DFT results

We ran r2SCAN with HSE06 band edges on a P_i center in Ga2SbP in I-42d and found that its unpaired electrons (charge +1) is 0.00, its unpaired electrons (charge 0) is 1 and its unpaired electrons (charge -1) is 0.00.
We ran r2SCAN+rVV10 with HSE06 band edges on Sn on Cd's site in CdSnSbP in Cc (remark: further charges may be stable) and found that its unpaired electrons (charge +2) is 0.00 and its unpaired electrons (charge +1) is 1.
We ran r2SCAN with HSE06 band edges on As on Zn's site in α-BaZn2As2 in Pnma (site 4c at 0.05 0.25 0.62) and found that its unpaired electrons (charge +1) is 0.00, its unpaired electrons (charge 0) is 1 and its unpaired electrons (charge -1) is 0.00.
We ran r2SCAN with HSE06 band edges on a Sr_K center in KBaYSi2O7 in P21/c (remark: further charges may be stable) and found that its unpaired electrons (charge +1) is 0.00 and its unpaired electrons (charge 0) is 1.
We ran r2SCAN with HSE06 band edges on Cl on S's site in Ir2S3 in Pbcn (site 8d at 0.15 0.11 0.39) (remark: further charges may be stable) and found that its unpaired electrons (charge +1) is 0.00 and its unpaired electrons (charge 0) is 1.
We ran r2SCAN with HSE06 band edges on a vanadium dopant on a germanium site in Sr2GeO4 in P21/c and found that its unpaired electrons (charge +1) is 0.00, its unpaired electrons (charge 0) is 1 and its unpaired electrons (charge -1) is 2.
When a F_O center in ilmenite-type CuVO3 in R-3 is calculated with r2SCAN with HSE06 band edges (remark: further charges may be stable), the unpaired electrons (charge +1) is 0.00 and the unpaired electrons (charge 0) is 1.
We ran r2SCAN with HSE06 band edges on a Va_Ti center in Ruddlesden-Popper Sr2TiO4 in I4/mmm and found that its unpaired electrons (charge +3) is 1, its unpaired electrons (charge +2) is 0.00, its unpaired electrons (charge +1) is 1, its unpaired electrons (charge 0) is 0.00, its unpaired electrons (charge -3) is 1 and its unpaired electrons (charge -4) is 0.00.
When a Mo_Al center in Al2MoO6 in P42/mnm is calculated with r2SCAN with HSE06 band edges (remark: further charges may be stable; Its formation energy is below zero at every Fermi level, so either the crystal takes up this defect in bulk, or a competing phase that would limit it isn't listed), the unpaired electrons (charge +3) is 0.00, the unpaired electrons (charge +2) is 1 and the unpaired electrons (charge +1) is 0.00.
When a Cr_Ge center in Sr7GeN6 in Pbcn is calculated with r2SCAN with HSE06 band edges (remark: further charges may be stable), the unpaired electrons (charge +2) is 0.00 and the unpaired electrons (charge +1) is 1.
When a Cr_Ti center in Sr2Ti3O8 in C2/m (4h site at (0, 0.27, 0.5)) is calculated with r2SCAN with HSE06 band edges, the unpaired electrons (charge +2) is 0.00, the unpaired electrons (charge +1) is 1, the unpaired electrons (charge 0) is 2 and the unpaired electrons (charge -1) is 3.
We ran r2SCAN with HSE06 band edges on a C_O center in Ag3BiO3 in I41 (Wyckoff 8b, (x, y, z) = (0.04, 0.91, 0.66)) and found that its unpaired electrons (charge +2) is 0.00, its unpaired electrons (charge +1) is 1, its unpaired electrons (charge 0) is 0.00 and its unpaired electrons (charge -2) is 0.00.
When a Va_O center in N-Nb2O5 (4i position, fractional coordinates 0.3, 0, 0.78) is calculated with r2SCAN with HSE06 band edges (remark: further charges may be stable; By its imaginary polar vibration the perfect crystal would distort at 0 K, and these numbers are for the undistorted form), the unpaired electrons (charge +2) is 0.00 and the unpaired electrons (charge +1) is 1.
When a Se_i center in CdZnSe2 in P3m1 is calculated with r2SCAN+rVV10 with HSE06 band edges, the unpaired electrons (charge +1) is 1 and the unpaired electrons (charge 0) is 0.00.
We ran r2SCAN with HSE06 band edges on Sn on Nb's site in Ba6SnNb4O18 in R-3m (site 6c at 0 0 0.28) (remark: further charges may be stable) and found that its unpaired electrons (charge 0) is 1 and its unpaired electrons (charge -1) is 0.00.
We ran r2SCAN+rVV10 with HSE06 band edges on Cd vacancy in CdS in P63mc (site 2b at 1/3 2/3 0.25) (remark: further charges may be stable) and found that its unpaired electrons (charge +2) is 0.00, its unpaired electrons (charge 0) is 0.00, its unpaired electrons (charge -1) is 1 and its unpaired electrons (charge -2) is 0.00.